Simulation summary

PBEsol+DMFT run on FePd2Se2 [Ibam] finished: largest paramagnetic-state d-shell local moment at long times = 0.598 μ_B, highest instantaneous on-site magnetic moment of the d electrons = 1.890 μ_B, mass enhancement factor = 1.642
PBEsol+DMFT run on Hf2VSe4Te2 [C2/m], at a pressure of 6 GPa finished: largest paramagnetic-state d-shell local moment at long times = 1.593 μ_B, highest instantaneous on-site magnetic moment of the d electrons = 2.267 μ_B, mass enhancement factor = 2.309
PBEsol+DMFT run on Ta2Ru3CrN6 [C2/m] finished: largest paramagnetic-state d-shell local moment at long times = 1.000 μ_B, highest instantaneous on-site magnetic moment of the d electrons = 2.065 μ_B, mass enhancement factor = 1.559
PBEsol+DMFT run on WFeCo6 [P4/mmm] (remark: not the ground state) finished: largest paramagnetic-state d-shell local moment at long times = 2.172 μ_B, highest instantaneous on-site magnetic moment of the d electrons = 2.544 μ_B